Computed values

Task: estimate the DFT-LDA result for HfMo<sub>2</sub>Se<sub>2</sub>Te<sub>4</sub> (P3m1) (remark: doubtful: it includes the strain energy of another functional's geometry).
Answer: formation energy -0.53 eV/atom

Q: What does r2SCAN meta-GGA give for NaIn<sub>2</sub>Br<sub>3</sub> (C2/m) (C2-type order, 50% pairs of dissimilar atoms)?
A: The hole mass (harmonic mean over directions) is 0.609 m_e and the energy relative to the Immm order is 0.335 meV/atom.

Task: estimate the r²SCAN+SOC result for Ca<sub>2</sub>IrNi<sub>3</sub>P<sub>4</sub> (P-4m2).
Answer: density of states within about 0.2 eV of the Fermi level 0.531 states/eV per atom

Task: estimate the MACE-MPA-0 (machine-learned potential) result for CsSe3Cl (R3m) (remark: doubtful: it relaxed to a cell whose proportions differ from the given one's by over 8%).
Answer: elastic constant C11 9.62 GPa, elastic constant C12 22.27 GPa, elastic constant C13 0.49 GPa, elastic constant C33 8.39 GPa and elastic constant C44 1.54 GPa

Q: What does DFT (PBEsol) give for CdHg<sub>2</sub>ZnTe<sub>4</sub> (I-4) ((001) biaxial strain, ε = +0.8%)?
A: The energy relative to the unstrained cell is 0.478 meV/atom and the mean in-plane stress, positive in tension is 0.334 GPa.

Q: What does HSE06 hybrid DFT give for Cd<sub>5</sub>Be<sub>3</sub>S<sub>7</sub>Te (Cm)?
A: The onset of strong absorption (10 per μm) is 3.951 eV, the reflectance at 589 nm is 17.18 %, the refractive index at 589 nm is 2.416, the extinction coefficient at 589 nm is 0.000, the refractive index at 193 nm is 2.582 and the extinction coefficient at 193 nm is 1.427.

Q: What does SOGGA give for EuMg2La (Fm-3m)?
A: The formation energy is -0.08 eV/atom.

Q: What does r²SCAN+rVV10 give for HfSnPt<sub>2</sub>S<sub>8</sub> (P2/m) ((001) biaxial strain, ε = -1%)?
A: The volume is 20.7 Å³/atom.

Task: estimate the HSE06+D3(BJ) result for C<sub>8</sub>H<sub>6</sub>Se<sub>2</sub> (P2<sub>1</sub>/c) (pressure: 3 GPa).
Answer: volume 10.2 Å³/atom

Task: estimate the DFT (PBEsol) result for Mg<sub>3</sub>HfTi<sub>2</sub>Pt<sub>6</sub> (Cmmm).
Answer: volume 15.7 Å³/atom

Task: estimate the rVV10 result for C6H8Br2N2Ni (P2/c).
Answer: volume 11.9 Å³/atom

Q: What does MS2 give for Ga2Se2Te (I41md) (+0.5% biaxial strain in the (100) plane)?
A: The calculated smallest direct gap is 2.145 eV.

Task: estimate the HSE06 hybrid DFT result for Ca2Ni3As (R-3m) (remark: doubtful: it includes the strain energy of another functional's geometry).
Answer: formation energy -0.38 eV/atom

Task: estimate the DFT-LDA result for MnPdP (Pmmn) (spins up-up-down-down).
Answer: magnetic moment 0.00 μB/atom

Q: What does r²SCAN+rVV10 give for Au<sub>2</sub>Co<sub>2</sub>TeO<sub>6</sub> (C2/m)?
A: The magnetic moment is 0.54 μB/atom.

Q: What does r2SCAN meta-GGA give for La<sub>12</sub>PdAuIn<sub>4</sub> (P-62m) (biaxially strained by -2.25% in the (0001) plane, cell otherwise fixed)?
A: The density of states within about 0.4 eV of the Fermi level is 1.101 states/eV per atom, the energy relative to the unstrained cell is 10.27 meV/atom and the mean in-plane stress, positive in tension is -2.423 GPa.

Task: estimate the DFT-LDA result for InGaAsSb (P4/mmm) (pressure: 1 GPa).
Answer: calculated band gap 0.00 eV

Task: estimate the N12 result for SiCoGe (Pnma) (+2% strain applied along the [010] axis).
Answer: volume 13.4 Å³/atom

Task: estimate the rev-vdW-DF2 result for InGa<sub>3</sub>S<sub>4</sub> (R3m).
Answer: calculated band gap 1.03 eV

Q: What does r²SCAN+D3(BJ) give for C12H14Ru (P212121) (at 3 GPa)?
A: The calculated smallest direct gap is 3.186 eV.

Task: estimate the HSE06 hybrid DFT result for NbMo<sub>2</sub>Pt<sub>2</sub>Al<sub>4</sub> (C222) (pressure: 4 GPa).
Answer: density of states within about 0.2 eV of the Fermi level 0.501 states/eV per atom

Task: estimate the r2SCAN meta-GGA result for InAu<sub>2</sub>Sb (P-1).
Answer: formation energy -0.13 eV/atom

Task: estimate the HSE06 hybrid DFT result for MgTaCo<sub>2</sub> (Fm-3m) (in the MgTaRu<sub>2</sub> lattice).
Answer: calculated band gap 0.00 eV

Q: What does r²SCAN+D3(BJ) give for C<sub>8</sub>H<sub>8</sub>BrNO<sub>2</sub> (P2<sub>1</sub>) (pressure: 2 GPa)?
A: The calculated smallest direct gap is 2.753 eV.